First-principles data

| Compound | System | Theory | Remark | Result |
|---|---|---|---|---|
| Ba-doped polar orthorhombic ZrO₂ (Pca2₁) with Ba on 6.25% of cation sites and charge-compensating vacancies on 3.12% of O sites | (001) film, 0% biaxial strain, Zr₃₀Ba₂O₆₂ SQS cell, single domain, axis 1 = long axis, axis 3 ∥ P (fluorite reference) | GGA-PBEsol | not checked against measurements | elastic modulus C44 77 GPa; elastic modulus C55 70 GPa; elastic modulus C66 92 GPa |
| m-ZrO₂ | Si atom occupying a Zr lattice site (SiZr), total magnetic moment 0 μB for q = 0 and 1 μB for q = -1, metastable configuration at q = -1 | DD-r2SCAN | - | generalised configuration coordinate offset ΔQ between the 0 and -1 charge states 1.91 amu^½ Å; largest atomic displacement between the 0 and -1 charge states 0.23 Å |